Ag₂HgGeO₄ (space group Fmm2, No. 42) was studied in r²SCAN, where its calculated electronic band gap equals 0.00 eV. Within HSE, Li₅ScO₄ (space group P2/m, No. 10) is found to have a calculated electronic band gap of 5.71 eV. Within r²SCANh, TlAg₇Cd₄Ge₄S₁₆ (space group P1, No. 1) is found to have a calculated electronic band gap of 1.88 eV. NdPd3Si2 (space group C2/m) was studied in r²SCAN (remark: 4f levels left out), where its calculated electronic band gap equals 0.00 eV. Within r²SCAN, AcNi₂Ge (space group Pnma, No. 62) is found to have a calculated electronic band gap of 0.00 eV. LaMo₂SbO₉ (space group C2/c, No. 15) was studied in HSE, where its calculated electronic band gap equals 4.49 eV. Mg₂ZnAs₂ (space group P3m1, No. 156) was studied in r²SCAN+rVV10, where its calculated electronic band gap equals 0.94 eV. Cd₅OS₄ (space group I4̄, No. 82) was studied in HSE06+D3, where its calculated electronic band gap equals 1.79 eV.